First-principles data

crystal & system & method & remark & result \\
\hline
clean Cu2O(111) & Si atom (in H2ISi; bonded to 2 H and I, and to O of the surface) of reacted SiH2I2 (split into H2ISi (on Cu and O) and I (on Cu)), θ = 0.81 nm⁻² & r2SCAN+rVV10 & another termination may be more stable; the surface is metastable, as it has a lower form; includes a rearrangement of the slab; other products may be lower & Si-H bond distance 1.47 Å; Si-I bond distance 2.58 Å; adsorbate–surface Si–O bond length 1.64 Å; height relative to the topmost heavy atom of the surface before adsorption 1.6 Å \\
bare Ta(110) slab & Si atom (in SiH; bonded to H, and to 4 Ta of the surface) of reacted SiH2I2 (split into SiH (on Ta), H (on Ta) and 2 × I (on Ta)), θ = 0.81 nm⁻² & r2SCAN+rVV10 & other products may be lower & Si-H bond distance 1.50 Å; shortest adsorbate–surface Si–Ta distance 2.50 Å; length of the longest bond from silicon to surface tantalum 2.90 Å; height relative to the topmost heavy atom of the surface before adsorption 1.8 Å \\
hydroxylated wurtzite ZnO(0001) (5.6 bridging OH/nm²) & Si atom (in Cl2HSi; bonded to H and 2 Cl, and to O of the surface) of reacted SiHCl3 (split into Cl2HSi (on O) and Cl (on Zn)), θ = 0.92 nm⁻² & r2SCAN+rVV10 & the slab has an unscreened polarization field; other products may be lower & Si-H bond distance 1.48 Å; shortest Si-Cl bond distance 2.04 Å; longest Si-Cl bond distance 2.11 Å; adsorbate–surface Si–O bond length 1.57 Å; height relative to the topmost heavy atom of the surface before adsorption 1.8 Å \\
dimerized (100) surface of Si0.5Ge0.5 with (2×1) periodicity and one chlorine atom adsorbed on each dimer atom & Si atom (in H2ISi; bonded to 2 H and I, and to Cl of the surface) of reacted SiH2I2 (split into ClH2ISi (with Cl from the slab, with no bond to the surface) and I (on Ge)), θ = 0.82 nm⁻² & r2SCAN+rVV10 & one random arrangement of the alloy; other products may be lower & Si-H bond distance 1.47 Å; Si-I bond distance 2.44 Å; adsorbate–surface Si–Cl bond length 2.05 Å; height relative to the topmost heavy atom of the surface before adsorption 3.0 Å \\
bare, distorted (100) surface of cubic TaN & Si atom (bonded to H and 3 N, and to N of the surface) of intact adsorbed SiH(NMe2)3, θ = 0.65 nm⁻² & r2SCAN+rVV10 & the thin slab distorts; the surface is metastable, as it has a lower form & Si-H bond distance 1.56 Å; shortest Si-N bond distance 1.76 Å; longest Si-N bond distance 1.98 Å; adsorbate–surface Si–N bond length 1.79 Å; height relative to the topmost heavy atom of the surface before adsorption 1.9 Å \\
OH/H-terminated Ge(100)-(2×1) (one of each per dimer, all OH on the same side of the dimer row) & Si atom (in C4H13N2Si; bonded to H and 2 N, and to O of the surface) of the adsorbed product of the step O-H* + SiH(NMe2)3 → O-SiH(NMe2)2* + HNMe2, θ = 0.78 nm⁻² & r2SCAN+rVV10 & the product may have lower forms & Si-H bond distance 1.49 Å; shortest Si-N bond distance 1.70 Å; longest Si-N bond distance 1.73 Å; adsorbate–surface Si–O bond length 1.63 Å; height relative to the topmost heavy atom of the surface before adsorption 0.7 Å \\
bare a-Al2O3 & Si atom (bonded to 2 H and 2 Cl) of intact adsorbed SiH2Cl2, θ = 0.90 nm⁻² & r2SCAN+rVV10 & one small patch, and a learned potential made the glass; at best metastable, as a reacted form is lower & Si-H bond distance 1.47 Å; shortest Si-Cl bond distance 2.03 Å; longest Si-Cl bond distance 2.11 Å; height relative to the topmost heavy atom of the surface before adsorption 2.0 Å \\